tetragonal KAcPH (P4/nmm)
functional: r2SCAN+SOC
calculated lowest direct band-gap energy E_dir: 1.065 eV

monoclinic Zn3Ge3P3Sb2As (Cm)
functional: SG4
DOS near EF (about ±0.4 eV): 0.080 states/eV per atom
excess enthalpy over a mechanical mixture of R3m ZnGePAs and R3m ZnGePSb: -0.473 meV per atom